## β-trisilicon tetranitride (P63/m), complex of N-site C and Si-site C, charge +2, spin 1/2, on the N site with 3 Si at a mean 1.73 Å, about Cs symmetry, nucleus: N with 1 C at 1.44 Å and 2 Si at 1.74 Å, 1.44 Å from the atom with the most spin
HSE06 results
principal ¹⁴N hyperfine value (smallest in size): -1.86 MHz
principal ¹⁴N hyperfine value (middle in size): -8.23 MHz
principal ¹⁴N hyperfine value (largest in size): -8.60 MHz
core-polarization part of the isotropic ¹⁴N hyperfine coupling: -1.11 MHz